Formula & Space group & Functional & Result & experimental value \\
\hline
C$_{13}$H$_9$NO$_6$ & P$\bar{1}$ & r2SCAN+rVV10 shifted to the HSE06 gap & long-wavelength refractive index 1.95; electronic part of the relative permittivity (ε$_{el}$) 3.82; index of refraction n for 589 nm light 2.14; long-wavelength birefringence 0.824; Δn at 589 nm 1.144; direct optical absorption onset E$_{onset}$ at 1 μm⁻¹ 3.01 eV & - \\
rubidium zinc bromide Rb$_3$ZnBr$_5$ & Pnma & r2SCAN+rVV10 shifted to the HSE06 gap & long-wavelength refractive index 1.71; electronic part of the relative permittivity (ε$_{el}$) 2.93; index of refraction n for 589 nm light 1.74; long-wavelength birefringence 0.017; Δn at 589 nm 0.017; ν$_d$ 36 & Rb3ZnBr5 (phase not stated): refractive index 1.656 (at 589 nm) \\
ordered LiHg$_{0.5}$Zn$_{0.5}$Cl$_3$ & R3 & r2SCAN shifted to the HSE06 gap & long-wavelength refractive index 1.91; electronic part of the relative permittivity (ε$_{el}$) 3.65; index of refraction n for 589 nm light 1.97; long-wavelength birefringence 0.026; Δn at 589 nm 0.026; ν$_d$ 22 & - \\
zinc cobalt oxide Zn$_2$Co$_3$O$_8$ & P6$_3$mc & r2SCAN+U shifted to the HSE06 gap & long-wavelength refractive index 2.76; electronic part of the relative permittivity (ε$_{el}$) 7.62; index of refraction n for 589 nm light 3.31; long-wavelength birefringence 0.338; Δn at 589 nm 0.616; direct optical absorption onset E$_{onset}$ at 1 μm⁻¹ 2.36 eV & - \\